rev-vdW-DF2 run on α-cristobalite SiO2(101) with 4.9 single silanols per nm², band of the bend of OH bonded to Si (the highest in wavenumber of 4 such; one mode per cell) at the reacting site after the step O-H* + Si(nPr)(OMe)3 → O-Si(nPr)(OMe)2* + MeOH, 1.6 nm² cell (remark: not checked against measurements; the product may have lower forms) finished: IR intensity per cell with the field normal to the surface = 3.3 km/mol
r2SCAN+rVV10 run on clean Mo(110) surface, band of the symmetric C-H stretch of CH3 bonded to C (2 modes per cell) at the reacting site after the step SiH3(NiPr2) → SiH3* + NiPr2*, 1.1 nm² supercell (remark: not checked against measurements; the product may have lower forms) finished: IR intensity per cell with the field normal to the surface = 10 km/mol
r2SCAN+rVV10 run on β-Si3N4(0001) with surface densities of 6.0 nm⁻² for NH2 and 6.0 nm⁻² for NH, band of the rock of NH2 bonded to Si (mixed with the Si-N stretch of NH2 bonded to Si; the higher in wavenumber of 2 such; 4 modes per cell) at the reacting site after the step N-H* + MoF6 → N-MoF5* + HF, 1.5 nm² supercell (remark: not checked against measurements; other bonds also changed, which the equation doesn't show; the product may have lower forms) finished: IR intensity per cell with the field normal to the surface = 34 km/mol
PBEsol run on SH/H-terminated Ge(100)-(2×1) (one of each per dimer, all SH on the same side of the dimer row), band of the Ge-S stretch of SH bonded to Ge (one mode per cell) at the reacting site after the step S-H* + MoO2Cl2 → S-MoO2Cl* + HCl, 1.3 nm² supercell (remark: not checked against measurements; the product may have lower forms; rough, from few k-points) finished: IR intensity per cell summed over both in-plane directions = 22 km/mol
r2SCAN+rVV10 run on clean Ir(111) surface, band of the Mo-Cl stretch of Cl bonded to Ir and Mo (one mode per cell) at the reacting site after the step MoO2Cl2 → MoOCl2* + O*, 1.0 nm² supercell (remark: not checked against measurements; the product may have lower forms) finished: IR intensity per cell with the field normal to the surface = 5.8 km/mol
rev-vdW-DF2 run on amorphous InGaZnO4 with 6.9 OH per nm², band of the bend of OH bonded to Ga and In (the lower in wavenumber of 2 such; one mode per cell) at the reacting site before the step O-AlCl2* + H2O → O-AlCl(OH)* + HCl (earlier: AlCl3 monomer binds at O-H and loses Cl as HCl), 1.2 nm² cell (remark: not checked against measurements; one small patch, and a learned potential made the glass) finished: IR intensity per cell with the field normal to the surface = 1.3 km/mol
rev-vdW-DF2 run on hydroxylated (-111) surface of monoclinic HfO2 with 2.3 terminal OH/nm² and 2.3 bridging OH/nm², band of the torsion of OH bonded to Hf (mixed with the Hf-O stretch of OH bonded to Hf; motion of the slab's own bonds; 2 modes per cell) at the reacting site before the step O-H* + MoF6 → O-MoF5* + HF, 1.3 nm² supercell (remark: not checked against measurements; other bonds also changed, which the equation doesn't show; less sure, as it couples to atoms that were held) finished: IR intensity per cell with the field normal to the surface = 38 km/mol
PBEsol run on clean, 2×1-reconstructed (001) face of silicon, band of the rock of SnH2 bonded to Ge (mixed with the torsion of SnH2 bonded to Ge; one mode per cell) at the reacting site after the step SnH4(g) → SnH3* + H* (at neighbouring atoms of two dimers in one row (bare Si and bare Ge)), 2.4 nm² supercell (remark: not checked against measurements; the product may have lower forms) finished: IR intensity per cell with the field normal to the surface = 0.0 km/mol